Crystal & Symmetry & Theory & Remark & ΔH_f [eV/atom] \\
\hline
monoclinic Bi3SbTe6 & P21/m, No. 11 & MACE-MPA-0 (machine-learned potential) & - & -0.2 \\
monoclinic Mn2CoS2O4 & Cm, No. 8 & HSE06 & doubtful: it includes the strain energy of another functional's geometry & -1.0 \\
tetragonal Nb-Cr-Fe compound Nb5Cr4Fe & P4/mmm, No. 123 & r2SCAN+rVV10 & doubtful: it includes the strain energy of another functional's geometry & 0.1 \\
GaAlAs2 & P-3m1 & r²SCAN & - & -0.1 \\
tetragonal Sc-Ag-Zn compound Sc4AgZn5 & P4/mmm, No. 123 & r²SCAN & - & -0.3 \\
monoclinic Fe-Sn compound Fe5Sn & C2/m, No. 12 & PET-OMat-S (machine-learned potential) & - & 0.0 \\
hexagonal Ti6MnP2 (titanium manganese phosphide) & P-62m, No. 189 & r²SCAN & - & -0.7 \\
hexagonal InVSe2 (indium vanadium selenide) & P-6m2, No. 187 & LDA & doubtful: it includes the strain energy of another functional's geometry & -0.6 \\
YSc2Hf3N6 & C2/m & TM & doubtful: it includes the strain energy of another functional's geometry & -2.0 \\
tetragonal SrNi2Sb2 (strontium nickel antimonide) & P4/nmm, No. 129 & PBEsol & - & -0.6 \\
monoclinic InAl4AsSbP3 & Cm, No. 8 & PET-OMat-S (machine-learned potential) & - & -0.4 \\
monoclinic MgBe2S3 (magnesium beryllium sulfide) & Cc, No. 9 & HSE06 & - & -1.2 \\